At the r2SCAN meta-GGA level, an O atom (bonded to 1 In and 3 Zn; 3.99 Å from the defect) at interstitial H (charge +1; as a hydroxyl; nearest metals Zn at 2.3 Å, Ga at 2.4 Å, Zn at 2.4 Å, In at 2.6 Å and Zn at 2.7 Å) in InGaZnO4 (amorphous, quench rate = 3 K/ps) (remark: not checked against measurements; a learned potential made the glass; without the cell's charged background, about 0.2 eV higher per unit of positive charge; with the core hole its sign may differ) shows a ΔEB(O 1s, initial state) with respect to the pristine-film O average of -0.11 eV and an initial-state O 1s core-level binding energy shift relative to the same atom in the defect-free structure of 0.18 eV.